## SnNbO4 (Cm)
r2SCAN, with a core hole results
mean O 1s binding energy with a core hole: 529.48 eV
range of the O 1s binding energies over the sites: 0.89 eV

## B31 RhSi, (010) slab
DFT (r2SCAN) results
work function: 4.8 eV

## CaPPt (Pmc2₁)
DFT (r2SCAN) results
energy of formation: -1.3 eV/atom

## Lu₃Sb₂Se (Immm)
DFT (r2SCAN) results
shear modulus: 47 GPa
Young's modulus: 115 GPa